Crystal & System & Method & Remark & Three-dimensional diffusion barrier [eV] \\
\hline
3C-carborundum & Cr(i) diffusion, q = +1, unpaired electrons: 5 & r2SCAN meta-GGA & this method missed its lab check & 3.04 \\